Calculated properties

| Crystal | Space group | Theory | Perceptual lightness L* | Redness (a*) | CIE b* | Metric chroma C*_ab |
|---|---|---|---|---|---|---|
| Hf2Ni3Sn2 | R3m | DFT-r2SCAN | 74 | -1 | 2 | 2 |
| Ca3Co4P4 | I-43m | DFT-r2SCAN | 75 | 1 | 0.00 | 1 |